Simulation summary

Calculations on glassy Si25Te50S25 with r2SCAN with HSE06's shift (remark: a learned potential made the glass) yield a refractive index at a wavelength of 1550 nm of 2.796. Calculations on glassy Sb40Se46Te14 with r2SCAN with HSE06's shift (remark: a learned potential made the glass) yield a refractive index at a wavelength of 1550 nm of 3.605. With r2SCAN with HSE06's shift, we obtain for glassy Sb45Si24Te26Se5 (remark: a learned potential made the glass) a refractive index at a wavelength of 1550 nm of 4.757. Calculations on glassy Ga24Ge5Se71 with r2SCAN with HSE06's shift (remark: a learned potential made the glass) yield a refractive index at a wavelength of 1550 nm of 2.647. Calculations on amorphous Si11S50Te39 with r2SCAN with HSE06's shift (remark: a learned potential made the glass) yield a refractive index at a wavelength of 1550 nm of 3.283. Calculations on glassy Ge50S31Te19 with r2SCAN with HSE06's shift (remark: a learned potential made the glass) yield a refractive index at a wavelength of 1550 nm of 4.181. Calculations on amorphous P11Se58Te24S7 with r2SCAN with HSE06's shift (remark: a learned potential made the glass) yield a refractive index at a wavelength of 1550 nm of 3.145. With r2SCAN with HSE06's shift, we obtain for amorphous Sb21Ge13Ag5Se61 (remark: a learned potential made the glass) a refractive index at a wavelength of 1550 nm of 3.070. With r2SCAN with HSE06's shift, we obtain for amorphous Sb28Ge12Se60 (remark: a learned potential made the glass) a refractive index at a wavelength of 1550 nm of 3.101.